Crystal	Symmetry	System	Theory	Remark	Result
reduced-density amorphous InGaZnO4 (ρ = 5.24 g cm⁻³)	-	In atom (with a share of the trapped electrons; neighbours O at 2.13, 2.15 and 2.17 Å; nearest metal Zn at 2.71 Å; 2.02 Å from the defect) at an O vacancy holding one H (charge -1; as H on metal; the missing O was bonded to 2 In, 1 Ga and 1 Zn; nearest metals Zn at 1.8 Å, Ga at 1.9 Å, In at 2.0 Å, In at 2.6 Å and In at 3.8 Å)	LAK ΔSCF on r²SCAN geometries	not checked against measurements; a learned potential made the glass; it may ionize in a larger cell; metals trap two of the electrons, and in HSE06 such forms are almost never as stable as charge +1; without the cell's charged background, about 0.2 eV higher per unit of positive charge	EB(In 3d) − ⟨EB(In 3d, defect-free film)⟩ -0.75 eV
a-HfO2 with OH coverage of 6.7 nm⁻²	-	Cl atom (in Cl2HHfO; bonded to Hf; one of 2 alike) of the adsorbed product of the step O-HfCl3* + H2O → O-HfCl2(OH)* + HCl (earlier: HfCl4 binds at O-H and loses Cl as HCl), surface coverage 0.84 nm⁻²	r²SCAN ΔSCF on r²SCAN+rVV10 geometries	its lab check passed, but had no case like this; one small patch, and a learned potential made the glass; the product may have lower forms	Cl 2p3/2 binding energy (referenced to the vacuum level of the adsorbate-free surface, calibrated to one measured line) 203.31 eV
gas-phase reaction Se(NiPr2)2 → SeH(NiPr2) + iPrN=CMe2	-	-	r²SCAN-D4//PBE0-D3(BJ)	not checked against measurements	reaction enthalpy change, ΔH_rxn (298 K) 18.4 kJ mol⁻¹
amorphous Ta2O5 with 4.7 OH per nm²	-	reaction O-H* + Ru(EtCp)2 → O-Ru(EtCp)* + EtCpH (Ru(EtCp)2 = bis(ethylcyclopentadienyl)ruthenium) at a full inhibitor layer of butanethiol (bound by BuSH + OH* → C4H9S* + H2O; 3.1 per nm²), less one molecule per cell,, 1.27 nm² cell, gas at 10 Pa	transition-state theory on ωB97M-V//r²SCAN+rVV10	not checked against measurements; one patch of a glass that a learned potential made; the slab has a lower form; with estimated vibrations	−kB d ln k_des/d(1/T) of the gaseous product at 250 °C 1.18 eV; log10[k_des(product) (s⁻¹)] at 250 °C 8.3
wurtzite GaN co-doped with Zn (8.33% of cation sites) and Hf (8.33% of cation sites)	-	(0001)-oriented film at -2% biaxial strain, single Ga40Zn4Hf4N48 special quasirandom structure, monodomain	r²SCAN+rVV10	not checked against measurements	C11 358 GPa; C12 165 GPa; C13 118 GPa; C33 379 GPa; C44 79 GPa
diamond-cubic Ge	Fd-3m	interstitial Au, charge +1, no free-carrier scattering, 1e20 defects/cm³	PBEsol (partly with r²SCAN force constants) + T-matrix and Boltzmann transport	the same calculation in r2SCAN missed its lab check on dopants that give free carriers; the host's gap nearly or wholly closes in this functional; rough, as an atom is too loosely held to be harmonic; sensitive to a small gap between the defect's levels	mean phonon relaxation rate due to defect scattering at 0.5 THz 0.28 ns⁻¹; mean phonon relaxation rate due to defect scattering at 1 THz 13 ns⁻¹; mean phonon relaxation rate due to defect scattering at 1.5 THz 150 ns⁻¹; mean phonon relaxation rate due to defect scattering at 2 THz 88 ns⁻¹; mean phonon relaxation rate due to defect scattering at 3 THz 66 ns⁻¹; mean phonon relaxation rate due to defect scattering at 4 THz 160 ns⁻¹
amorphous SiO2 with a surface fluorine density of 4.1 nm⁻²	-	C atom (in C3H6O; bonded to O and 2 C, and to O of the surface) of reacted acetone (inserted into a surface Si-O bond), surface coverage 0.69 nm⁻²	PBEsol ΔSCF on r²SCAN+rVV10 geometries	its lab check passed, but had no case like this; one small patch, and a learned potential made the glass; the surface is metastable, as it has a lower form; other products may be lower	C 1s binding energy (referenced to the vacuum level of the adsorbate-free surface, calibrated to one measured line) 294.41 eV
gas-phase dissociation MeNH2 → NHMe + H	-	parent molecule: methylamine	r²SCAN-D4//ωB97X-D3(BJ)	not checked against measurements	bond dissociation energy at 0 K 3.97 eV
freestanding (111)-oriented Hf0.5Zr0.5O2 thin film 5 cation layers thick, cut from the ferroelectric orthorhombic Pca2_1 phase	-	alternating hafnium and zirconium planes, polar along c, oxygen atoms added in peroxide form, 4 for every 45 Å² of each face	r²SCAN+rVV10	not checked against measurements	mean cation–O bond length for 3-coordinate O on the positively polarized surface 2.12 Å; avg. Bader charge of O (CN = 3, +P surface) -1.32 e; mean cation–O bond length for 4-coordinate O on the positively polarized surface 2.23 Å; avg. Bader charge of O (CN = 4, +P surface) -1.33 e; mean bond length of peroxide O bound to 2 cations (at the polarization's positive face) 2.16 Å; mean Bader charge of peroxide O bound to 2 cations (at the polarization's positive face) -0.65 e
am-Ga2O3	-	O atom (neighbours Ga at 1.87 Å (which has 4 O), Ga at 1.88 Å (5 O), Ga at 1.89 Å (4 O); 2.4 Å from the defect) at an O vacancy (charge 0; the missing O was bonded to 4 Ga; nearest metals Ga at 1.5 Å, Ga at 1.8 Å, Ga at 2.3 Å, Ga at 2.3 Å and Ga at 3.4 Å)	LAK ΔSCF on r²SCAN geometries	not checked against measurements; a learned potential made the glass	EB(O 1s) − ⟨EB(O 1s, defect-free film)⟩ 0.49 eV
gas-phase dissociative ionization e⁻ + Mo(NtBu)2(OH) → Mo(NtBu)2⁺ + OH + 2 e⁻	-	-	r²SCAN-D4//ωB97X-D3(BJ)	not checked against measurements	thermochemical threshold at 0 K 10.91 eV
reaction of [Cu(H2O)4]⁺ with C5HF6O2⁻ in water yielding dissolved [Cu(C5HF6O2)(H2O)2] plus 2 H2O	-	ligand, in any protonation state: hexafluoroacetylacetonate	r²SCAN-D4/SMD//B3LYP-D4 with 12 explicit outer waters	the same calculation in ωB97M-V/SMD missed its lab check; the method's mean absolute error on like measurements is 1.9 log units	log10 K_assoc at T = 25 °C 5.4
substitutional Sn on an Ga site with added H near the amorphous HfO2/amorphous InGa3Zn2O8 interface	-	depth in a-InGa3Zn2O8 = 1.4 Å, relative to interface 1	r²SCAN	one site in one model; shallow levels aren't counted; the passivant doesn't stay bonded at the defect; includes a wider rearrangement of the stack	charge state stable throughout the band gap of amorphous InGa3Zn2O8 2 e
aqueous conversion of [Y(C6H5O7)(H2O)5] (dodecahedral, singlet, ligand bound by 1 alcohol OH and 2 carboxyl O, protonated at coordinated alcohol O) to [Y(C6H5O7)(H2O)6] (capped square antiprismatic, singlet, ligand bound by 1 alcohol OH and 2 carboxyl O, protonated at coordinated alcohol O)	-	balanced by liquid water; ligand, in any protonation state: citrate	ωB97M-V/SMD//B3LYP-D4 with 12 explicit outer waters and a learned potential's vibrations	not checked against measurements; unsure by about 10 kJ/mol	change in standard Gibbs free energy at 25 °C 9.0 kJ mol⁻¹
2H-MoSe2 (P63/mmc) with a substitutional Ta_Mo density of 5.0×10²⁰ cm⁻³ (3.12% of the Mo sublattice)	-	layered crystal in bulk form, neutral dopant superlattice, r2SCAN+rVV10 cell parameters of the undoped host, SOC excluded	TASK on r²SCAN+rVV10 geometries	not checked against measurements	rigid-band Fermi energy measured downward from the valence band edge of the dopant-free host at matched hole density 0.254 eV; g(EF) of the undoped host in the rigid-band model at equal hole concentration 3.1e+21 per eV per cm³
bare Cu(111) surface	-	surface Cu atom (bonded to 9 Cu, and to Si of the adsorbate; 0.1 Å above the adsorbate-free surface's top heavy atom) beside reacted Si2Cl6 (split into Cl5Si2 (on Cu) and Cl (on Cu)), surface coverage 1.14 nm⁻²	r²SCAN on r²SCAN+rVV10 geometries	other products may be lower	net Bader charge of the copper atom in the ground state 0.07 e; Bader charge of Cu with the core hole (hole charge included) 0.57 e
the reaction TaF5(g) + 13/2 Si2H6(g) → TaSi2(s) + 5/4 SiF4(g) + 39/4 SiH4(g)	-	-	RPBE//rev-vdW-DF2	this method missed its lab check, putting depositions too far uphill	ΔE_rxn (electronic) -2.66 eV; free energy of reaction, ΔGr, at 200 °C and a partial pressure of 1 bar for each gas -4.04 eV; free energy of reaction, ΔGr, at 300 °C and a partial pressure of 1 bar for each gas -4.30 eV; free energy of reaction, ΔGr, at 400 °C and a partial pressure of 1 bar for each gas -4.53 eV
wurtzite AlN doped with 25% Yb on the cation sites	-	zero external stress, random alloy modelled by one Al36Yb12N48 SQS	PBEsol	the same calculation in r2SCAN+rVV10 missed its lab check	kt2 (electromechanical coupling) 14.5 %
HfO2/SiO2 on (001) Si0.75Ge0.25 coherently strained to silicon	-	mean line of the regular Ge atoms inside the Si0.75Ge0.25 in a stack	r²SCAN ΔSCF on HSE06 geometries	one small model of the interface; the alloy is an ordered stand-in	Ge 2p binding energy measured from the Si0.75Ge0.25 valence-band maximum minus that of gaseous GeH4 measured from the vacuum level -7.84 eV
amorphous phase of In-Ga-Zn-O with 3:1:2 cation stoichiometry	-	In atom (with a share of the trapped electrons; neighbours O at 2.13, 2.16, 2.23 and 2.34 Å; nearest metal Ga at 2.55 Å; 1.88 Å from the defect) at an O vacancy (charge 0; the missing O was bonded to 1 In, 1 Ga and 2 Zn; nearest metals Ga at 1.7 Å, In at 1.9 Å, Zn at 2.4 Å, Zn at 2.9 Å and Zn at 2.9 Å)	LAK on r²SCAN geometries	such values missed their lab check, which had only other elements; a learned potential made the glass; includes a lasting rearrangement of the glass; the sign means little, as η is near 1	C_Q(¹¹⁵In) 359 MHz; ηQ 0.94
bis(1-dimethylamino-2-methyl-2-propoxo)tin adsorbed on hydroxylated α-Al2O3(0001), with 15.3 bridging OH per nm²	-	molecular adsorbate, areal density 0.73 nm⁻²	ωB97M-V//r²SCAN+rVV10	not checked against measurements; partly dissociated, with a bond stretched by over 18%	adsorption energy, negative when adsorption is favourable -1.54 eV
amorphous In-Zn oxide (In:Zn = 1:1)	-	O atom (bonded to 4 In at 2.10 to 2.22 Å), defect-free, quenched sample 1	LAK on r²SCAN geometries	such values missed their lab check; a learned potential made the glass	¹⁷O quadrupole coupling C_Q (eQV_zz/h) -1.52 MHz
gas-phase reaction Ir(thd)(cod) + H2 → IrH(cod) + Hthd	-	cod: 1,5-cyclooctadiene, thd: 2,2,6,6-tetramethyl-3,5-heptanedionato	transition-state theory on ωB97M-V	not checked against measurements; the saddle lies below the separated products; oxidative addition wasn't searched	base-10 logarithm of the per-molecule reaction rate in s⁻¹ at 200 °C and p(co-reactant) = 100 Pa -9.7; base-10 logarithm of the per-molecule reaction rate in s⁻¹ at 300 °C and p(co-reactant) = 100 Pa -6.1; base-10 logarithm of the per-molecule reaction rate in s⁻¹ at 400 °C and p(co-reactant) = 100 Pa -4.6
CH3CHCH2(ads) → CH3CHCH(ads) + H(ads) on CoSi(100) with mixed Co/Si termination	-	-	r²SCAN+rVV10//rev-vdW-DF2	not checked against measurements; the slab's lower magnetic state isn't used	ΔE_rxn (species adsorbed separately) 0.06 eV